r²SCAN gives In3Ga2N4As (space group R3m, #160) a lattice constant a of 3.546 Å, a lattice constant c of 44.08 Å, a density of 6.381 g/cm³ and a mean distance to the nearest neighbour of 2.086 Å.

HSE predicts that Cu2AlBSe4 (space group I-4, #82) (-3% uniaxial strain parallel to [001]) has a lattice constant a of 5.530 Å, a lattice constant c of 10.08 Å, a density of 5.179 g/cm³, a mean distance to the nearest neighbour of 2.203 Å, a shortest distance from Al to its first shell of neighbours of 2.391 Å and a longest distance from Al to its first shell of neighbours of 2.391 Å.

r2SCAN+D3(BJ) gives ordered Hf0.5Ti0.5SSe (space group P2/m, #10) a lattice constant a of 5.987 Å, a lattice constant b of 3.588 Å, a lattice constant c of 6.212 Å, a density of 5.581 g/cm³, a mean distance to the nearest neighbour of 2.499 Å and a mean distance from Ti to its 6 nearest neighbours of 2.525 Å.

r²SCAN predicts that delta′-niobium nitride (space group P63/mmc, #194) (at 2.5 gigapascals) has a lattice constant a of 2.962 Å, a lattice constant c of 5.567 Å, a density of 8.394 g/cm³, a mean distance to the nearest neighbour of 2.205 Å, a shortest distance from N to its first shell of neighbours of 2.205 Å and a longest distance from N to its first shell of neighbours of 2.205 Å. Measurements on NbN (NaCl type, Fm-3m) at ambient pressure find a density of 8.371 g/cm³ (298 K, theoretical, from lattice constants). Measurements on NbN (δ', P63/mmc) at ambient pressure find a = 2.97, c = 5.55 Å.

r²SCAN predicts that BaCu2S2 (space group I41/amd, #141) ((001) biaxial strain, ε = -3%) has a lattice constant a of 6.204 Å, a lattice constant c of 12.45 Å, a density of 4.553 g/cm³, a mean distance to the nearest neighbour of 2.334 Å, a shortest distance from Cu to its first shell of neighbours of 2.142 Å and a longest distance from Cu to its first shell of neighbours of 2.142 Å.

r²SCAN predicts that aluminum nitride (AlN) (space group F-43m, #216) (at 3 gigapascals) has a lattice constant a of 4.347 Å, a density of 3.314 g/cm³, a mean distance to the nearest neighbour of 1.882 Å, a shortest distance from N to its first shell of neighbours of 1.882 Å, a longest distance from N to its first shell of neighbours of 1.882 Å and a change in volume of -1.367 %. In experiments on AlN (wurtzite, P63mc) at ambient pressure, the density is 3.3 g/cm³ (298 K). In experiments on AlN (zincblende, F-43m) at ambient pressure, a = 4.38 Å (metastable polytype).

HSE predicts that CdMg2S2Se (space group R3m, #160) (at 8 gigapascals) has a lattice constant a of 3.963 Å, a lattice constant c of 29.19 Å, a density of 3.816 g/cm³, a mean distance to the nearest neighbour of 2.407 Å, a shortest distance from Mg to its first shell of neighbours of 2.371 Å and a longest distance from Mg to its first shell of neighbours of 2.475 Å.

r²SCAN predicts that Pt4Ni (space group I4/m, #87) has a lattice constant a of 6.121 Å, a lattice constant c of 3.882 Å, a density of 19.16 g/cm³, a mean distance to the nearest neighbour of 2.708 Å and a mean distance from Ni to its 12 nearest neighbours of 2.732 Å.

HSE06+D3 gives SbSBr (space group C2/m) a lattice constant a of 12.46 Å, a lattice constant b of 3.931 Å, a lattice constant c of 8.776 Å, a density of 4.630 g/cm³, a mean distance to the nearest neighbour of 2.610 Å and a β of the conventional cell of 128.7 °. In the lab, SbSBr (Pnma) shows a density of 4.94 g/cm³ (298 K, X-ray).

r²SCAN predicts that LaIr (space group C2/m) has a lattice constant a of 7.557 Å, a lattice constant b of 4.368 Å, a lattice constant c of 7.931 Å, a density of 8.874 g/cm³, a mean distance to the nearest neighbour of 2.819 Å and a mean distance from Ir to its 3 nearest neighbours of 2.521 Å.

r²SCAN predicts that A15 Nb3Sb has a lattice constant a of 5.278 Å, a density of 9.046 g/cm³, a mean distance to the nearest neighbour of 2.717 Å and a mean distance from Sb to its 12 nearest neighbours of 2.950 Å. Experiment gives Nb3Sb (Pm-3n) a = 5.264 Å (β-W) and a density of 9.126 g/cm³ (β-W).

HSE gives MgHgZnSe3 (space group P3m1) a lattice constant a of 4.207 Å, a lattice constant c of 10.29 Å, a density of 5.551 g/cm³, a mean distance to the nearest neighbour of 2.539 Å, a shortest distance from Se to its first shell of neighbours of 2.464 Å and a longest distance from Se to its first shell of neighbours of 2.655 Å.

r²SCAN predicts that ordered In0.5Ga0.5N (space group I-42d, #122) ((001) biaxial strain, ε = -1%) has a lattice constant a of 4.729 Å, a lattice constant c of 9.499 Å, a density of 6.645 g/cm³, a mean distance to the nearest neighbour of 2.006 Å, a shortest distance from Ga to its first shell of neighbours of 1.957 Å and a longest distance from Ga to its first shell of neighbours of 1.957 Å.

r²SCAN predicts that scandium(III) sulfide (Sc2S3) (space group R-3, #148) (at 0.5 gigapascals) has a lattice constant a of 6.410 Å, a lattice constant c of 18.20 Å, a density of 2.863 g/cm³, a mean distance to the nearest neighbour of 2.544 Å, a shortest distance from S to its first shell of neighbours of 2.536 Å and a longest distance from S to its first shell of neighbours of 2.640 Å. Experimentally, Sc2S3 (Fddd) at ambient pressure has a density of 2.897 g/cm³ (pycnometry).

r²SCAN predicts that ordered Sr1.5Ca0.5Zn (space group P4/mmm, #123) has a lattice constant a of 3.932 Å, a lattice constant c of 13.85 Å, a density of 3.363 g/cm³ and a mean distance to the nearest neighbour of 3.442 Å.

HSE gives Si3Ge2Sn (space group P3m1) (-1.6% uniaxial strain along [0001]) a lattice constant a of 4.032 Å, a lattice constant c of 9.760 Å, a density of 4.208 g/cm³, a mean distance to the nearest neighbour of 2.412 Å, a shortest distance from Si to its first shell of neighbours of 2.362 Å and a longest distance from Si to its first shell of neighbours of 2.568 Å.

HSE gives tetracalcium trialuminate (Ca4Al6O13) (space group I-43m, #217) a lattice constant a of 8.798 Å, a density of 2.585 g/cm³ and a mean distance to the nearest neighbour of 1.868 Å. Experimentally, it has a = 8.86 Å (sodalite type, single crystal, X-ray diffraction) and a density of 2.5 g/cm³ (sodalite type, single crystal, directly measured density).

r²SCAN gives Co2NiSi3P6 (space group C2, #5) a lattice constant a of 11.80 Å, a lattice constant b of 4.970 Å, a lattice constant c of 7.305 Å, a density of 3.736 g/cm³, a mean distance to the nearest neighbour of 2.180 Å and a β of the conventional cell of 112.1 °.

HSE06+D3 gives AsSeCl (space group P3m1) (at 3 GPa) a lattice constant a of 3.637 Å, a lattice constant c of 5.774 Å, a density of 4.755 g/cm³, a mean distance to the nearest neighbour of 2.589 Å, a shortest distance from Se to its first shell of neighbours of 2.545 Å and a longest distance from Se to its first shell of neighbours of 2.545 Å.

r²SCAN gives InAl2N3 (space group Imm2, #44) ((010) biaxial strain, ε = -0.5%) a lattice constant a of 3.195 Å, a lattice constant b of 9.743 Å, a lattice constant c of 4.556 Å, a density of 4.936 g/cm³, a mean distance to the nearest neighbour of 1.924 Å and a shortest distance from In to its first shell of neighbours of 2.132 Å.

HSE predicts that Rb2ThSnS4 (space group P2/m) has a lattice constant a of 7.397 Å, a lattice constant b of 4.238 Å, a lattice constant c of 7.963 Å, a density of 4.533 g/cm³, a mean distance to the nearest neighbour of 2.947 Å and a β of the conventional cell of 107.5 °.

r²SCAN gives Zn3TeS2 (space group I212121, #24) a lattice constant a of 4.001 Å, a lattice constant b of 6.723 Å, a lattice constant c of 18.07 Å, a density of 5.300 g/cm³, a mean distance to the nearest neighbour of 2.434 Å and a shortest distance from Zn to its first shell of neighbours of 2.382 Å.

r²SCAN gives SrBiBS4 (space group C2/m, #12) ((100) biaxial strain, ε = -2.4%) a lattice constant a of 14.72 Å, a lattice constant b of 6.051 Å, a lattice constant c of 7.410 Å, a density of 4.477 g/cm³, a mean distance to the nearest neighbour of 2.187 Å and a shortest distance from B to its first shell of neighbours of 1.788 Å.

r²SCAN gives NbPdGa (space group P63/mmc, #194) a lattice constant a of 4.434 Å, a lattice constant c of 5.523 Å, a density of 9.504 g/cm³ and a mean distance to the nearest neighbour of 2.627 Å.